First-principles data

Hf4ZrC5 (space group No. 166) by GGA-PBE -> electronic DOS in a window of about ±0.4 eV centered on the Fermi energy 0.147 states/eV per atom
MnAl2O4 spinel (space group No. 227), neutral vacancy on the Al sublattice (V_Al), 28-atom cell by DFT-LDA -> calculated largest energy gap near the Fermi level 1.644 eV, calculated gap between the highest occupied and lowest unoccupied levels 0.000 eV
SnGeO4 (space group No. 14), (010) slab, 9.3 Å film by SCAN -> valence band maximum below the vacuum level 8.56 eV
SrSi2 (space group No. 166) by GGA-PBE -> electronic DOS in a window of about ±0.4 eV centered on the Fermi energy 0.210 states/eV per atom
antifluorite K2S, (111) slab, 17.2 Å film by DFT-LDA -> calculated bandgap energy 2.37 eV
L12 CuNi3, (111) slab, 10.1 Å film by r²SCAN (remark: doubtful) -> electronic DOS in a window of about ±0.2 eV centered on the Fermi energy 0.976 states/eV per atom, spin polarization around the Fermi energy -73.34 %
Zn2SSe (space group No. 160) by PET-OMAD-S (machine-learned potential) -> atomic volume 20.8 Å3/atom
hexagonal WSi2, (11-20) slab, 10.0 Å film by PET-OMat-S (machine-learned potential) -> γ_surf 1.90 J/m2